Calculated properties

Formula; System; Theory; Remark; Result
WBr5* → WBr4* + Br* on I-precovered, Si-terminated tetragonal WSi2(112) (5.6 I/nm²); lateral cell area: 1.24 nm²; harmonic transition-state theory on rev-vdW-DF2; "this method missed its lab check on clean surfaces' barriers; the layer has a lower arrangement that the search missed; the surface itself rearranges; the layer rearranges into a higher form than its reference, and a lower one may exist; may include a further rebuilding of the surface; any barrier to entering the layer is left out; may be too fast, as any rise to the separated fragments isn't counted"; log10 of the reactive sticking coefficient at 300 °C, neglecting site blocking by the layer -4.7
CH3CH2I(ads) → C2H5(ads) + I(ads) on Rh(111) at a F precoverage of 9.9 nm⁻²; lateral cell area: 1.01 nm²; harmonic transition-state theory on r2SCAN+rVV10//rev-vdW-DF2; "the same calculation in rev-vdW-DF2 missed its lab check on clean surfaces' barriers; any barrier to entering the layer is left out; the slab's lower magnetic state isn't used"; log10 of the reactive sticking coefficient at 300 °C, neglecting site blocking by the layer 0.0
the reaction (CH3)3CNH2* → CH3C(CH2)(CH3)NH2* + H* on Mo(110) precovered with 1.7 PhEt per nm²; 1.75 nm² cell, PhEt: ethylbenzene; harmonic transition-state theory on rev-vdW-DF2; "this method missed its lab check on clean surfaces' barriers; the layer rearranges into a higher form than its reference, and a lower one may exist; the search may have missed a lower arrangement of the layer; any barrier to entering the layer is left out; may be too fast, as any rise to the separated fragments isn't counted"; log10 of the reactive sticking coefficient at 300 °C, neglecting site blocking by the layer -1.9
the reaction HCOOH* → HCOO* + H* on Ru(10-15) precovered with 1.8 acac per nm²; 1.69 nm² cell, acac: acetylacetonate; harmonic transition-state theory on optB88-vdW//rev-vdW-DF2; "the same calculation in rev-vdW-DF2 missed its lab check on clean surfaces' barriers; the barrier may be far too high, as the path may not begin at the reactant's lowest pose; any barrier to entering the layer is left out"; log10 of the reactive sticking coefficient at 300 °C, neglecting site blocking by the layer 0.0
the reaction SiH3Cl* → SiH3* + Cl* on Si-terminated C54-TiSi2(111) precovered with 10.3 CH3 per nm²; 1.36 nm² cell; harmonic transition-state theory on r2SCAN+rVV10//rev-vdW-DF2; "the same calculation in rev-vdW-DF2 missed its lab check on clean surfaces' barriers; the layer has a lower arrangement that the search missed; the surface itself rearranges; counts from the reactant's rearranged layer; the top may be too high, as its layer is in a higher form than the reactant's; may include a further rebuilding of the surface; the barrier may be too low, as DFT didn't follow the whole path"; log10 of the reactive sticking coefficient at 300 °C, neglecting site blocking by the layer -23.3
reaction Si2Cl6* → 2 SiCl3* on Si-terminated IrSi(011) (axes b < a < c) precovered with 3.8 PF3 per nm²; lateral cell area: 1.57 nm²; harmonic transition-state theory on RPBE//rev-vdW-DF2; "only an estimate, as no saddle converged; may be too fast, as any rise to the separated fragments isn't counted"; log10 of the reactive sticking coefficient at 300 °C, neglecting site blocking by the layer -49.5
O2* dissociation to 2 O* on Ir(111) pre-covered with 7.8 Cl atoms/nm²; lateral cell area: 1.03 nm²; harmonic transition-state theory on RPBE//rev-vdW-DF2; "the layer rearranges into a higher form than its reference, and a lower one may exist; the search may have missed a lower arrangement of the layer; any barrier to entering the layer is left out"; log10 of the reactive sticking coefficient at 300 °C, neglecting site blocking by the layer -6.2
H transfer from adsorbed Si3H8 to the Mo/Si-terminated tetragonal MoSi2(110) surface to give SiH3SiHSiH3* and H*; -; harmonic transition-state theory on r2SCAN+rVV10//rev-vdW-DF2; "the same calculation in rev-vdW-DF2 missed its lab check on barriers; it probably has a faster way to split"; log₁₀ of the surface reaction probability per collision from the gas phase at 300 °C 0.0
reaction Pt(CH3)2(CO)2* → Pt(CH3)2(CO)* + CO* on Si-terminated PtSi(011) (axes b < a < c) precovered with 3.8 CH3 per nm²; lateral cell area: 1.58 nm²; harmonic transition-state theory on RPBE//rev-vdW-DF2; may be too fast, as any rise to the separated fragments isn't counted; log10 of the reactive sticking coefficient at 300 °C, neglecting site blocking by the layer -7.3
reaction Co(acac)3* → Co(CH3C(O)CHC(CH2)O)(acac)2* + H* on Co/Si-terminated CoSi(100) precovered with 1.9 N(CH3)2 per nm²; 1.56 nm² cell, acac: acetylacetonate; harmonic transition-state theory on RPBE//rev-vdW-DF2; "any barrier to entering the layer is left out; may be too fast, as any rise to the separated fragments isn't counted"; log10 of the reactive sticking coefficient at 300 °C, neglecting site blocking by the layer -35.8
the reaction Rh(CH2CHCH2)(CO)2* → Rh(CO)2* + CH2CHCH2* on Al/Rh-terminated RhAl(110) precovered with 5.9 CH3 per nm²; 1.01 nm² cell; harmonic transition-state theory on RPBE//rev-vdW-DF2; "the barrier may be too high, as the path starts above the reactants' lowest state; the layer rearranges into a higher form than its reference, and a lower one may exist; the saddle is mainly another motion than the bond's breaking; may be too fast, as any rise to the separated fragments isn't counted"; log10 of the reactive sticking coefficient at 300 °C, neglecting site blocking by the layer -27.6
reaction Hf(N(CH3)2)3(Cp)* → Hf(cyclo[CCHCHCHCH])(N(CH3)2)3* + H* on Hf/N-terminated HfN(100); -; harmonic transition-state theory on RPBE//rev-vdW-DF2; -; log₁₀ of the surface reaction probability per collision from the gas phase at 300 °C -21.3
reaction Cu(P(CH3)3)(acac)* → Cu(P(CH3)3)* + acac* on Al-terminated θ-CuAl2(001) precovered with 2.7 CH3CH(CH2)CH3 per nm²; 1.83 nm² cell, acac: acetylacetonate; harmonic transition-state theory on optB88-vdW//rev-vdW-DF2; "the same calculation in rev-vdW-DF2 missed its lab check on clean surfaces' barriers; the layer rearranges into a higher form than its reference, and a lower one may exist; the search may have missed a lower arrangement of the layer; no saddle, as the path falls straight to the products; may be too fast, as any rise to the separated fragments isn't counted"; log10 of the reactive sticking coefficient at 300 °C, neglecting site blocking by the layer 0.0
reaction AlH(CH3)2* → Al(CH3)2* + H* on Al-terminated γ-TiAl(110) precovered with 7.3 Br per nm²; lateral cell area: 1.37 nm²; harmonic transition-state theory on RPBE//rev-vdW-DF2; "the layer has a lower arrangement that the search missed; the barrier may be too high, as the path starts above the reactants' lowest state; the saddle has no imaginary mode on a rigid slab; the surface itself rearranges; may include a further rebuilding of the surface; any barrier to entering the layer is left out"; log10 of the reactive sticking coefficient at 300 °C, neglecting site blocking by the layer -11.6
dissociation of adsorbed Co(CO)3(NO) into adsorbed Co(CO)3 and NO on Si-terminated CoSi2(111) with 5.4 preadsorbed N atoms per nm²; lateral cell area: 1.12 nm²; harmonic transition-state theory on optB88-vdW//rev-vdW-DF2; "the same calculation in rev-vdW-DF2 missed its lab check on clean surfaces' barriers; the layer has a lower arrangement that the search missed; the barrier may be too high, as the path starts above the reactants' lowest state; the saddle has no imaginary mode on a rigid slab; the surface itself rearranges; the layer rearranges into a higher form than its reference, and a lower one may exist; may include a further rebuilding of the surface; the layer is metastable"; log10 of the reactive sticking coefficient at 300 °C, neglecting site blocking by the layer 0.0
the reaction AlH(CH3)2* → AlH(CH3)* + CH3* on Al-terminated RuAl(100) precovered with 3.1 (Cp) per nm²; 1.61 nm² cell; harmonic transition-state theory on optB88-vdW//rev-vdW-DF2; "the same calculation in rev-vdW-DF2 missed its lab check on clean surfaces' barriers; any barrier to entering the layer is left out; no saddle, and the path may rise further"; log10 of the reactive sticking coefficient at 300 °C, neglecting site blocking by the layer -3.6
AlI3(ads) → AlI2(ads) + I(ads) on acac-precovered (2.4 nm⁻²) Al/Ni-terminated NiAl(110); 1.64 nm² cell, acac: acetylacetonate; harmonic transition-state theory on RPBE//rev-vdW-DF2; "the saddle has no imaginary mode on a rigid slab; DFT didn't follow the whole path; may be too fast, as any rise to the separated fragments isn't counted"; log10 of the reactive sticking coefficient at 300 °C, neglecting site blocking by the layer -11.4
I loss from AlI3* to give AlI2* and I* on the Al-terminated (110) facet of Al3Ta already carrying 7.2 Br adatoms per nm²; lateral cell area: 1.4 nm²; harmonic transition-state theory on optB88-vdW//rev-vdW-DF2; "the same calculation in rev-vdW-DF2 missed its lab check on clean surfaces' barriers; the layer has a lower arrangement that the search missed; the surface itself rearranges; counts from the reactant's rearranged layer; may include a further rebuilding of the surface; any barrier to entering the layer is left out; may be too fast, as any rise to the separated fragments isn't counted"; log10 of the reactive sticking coefficient at 300 °C, neglecting site blocking by the layer -0.6
the reaction BH2N(C(CH3)(NCH3))(CH3)* → Me-amd* + BH2* on Cu(111); Me-amd: N,N'-dimethylacetamidinate; harmonic transition-state theory on r2SCAN+rVV10//rev-vdW-DF2; the same calculation in rev-vdW-DF2 missed its lab check on barriers; log₁₀ of the surface reaction probability per collision from the gas phase at 300 °C -0.2
reaction Ni(EtCp)2* → Ni(cyclo[C(CHCH3)CHCHCHCH])(EtCp)* + H* on Ni/Si-terminated NiSi(111) precovered with 3.9 CH3 per nm²; lateral cell area: 1.54 nm²; harmonic transition-state theory on rev-vdW-DF2; "this method missed its lab check on clean surfaces' barriers; any barrier to entering the layer is left out; may be too fast, as any rise to the separated fragments isn't counted"; log10 of the reactive sticking coefficient at 300 °C, neglecting site blocking by the layer -1.2
H loss from Si2H6* to give SiH3SiH2* and H* on the Si-terminated (10-12) facet of NbSi2 already carrying 6.5 Br adatoms per nm²; lateral cell area: 1.53 nm²; harmonic transition-state theory on rev-vdW-DF2; "this method missed its lab check on clean surfaces' barriers; the saddle has no imaginary mode on a rigid slab; the surface itself rearranges; any barrier to entering the layer is left out; DFT didn't follow the whole path"; log10 of the reactive sticking coefficient at 300 °C, neglecting site blocking by the layer -6.7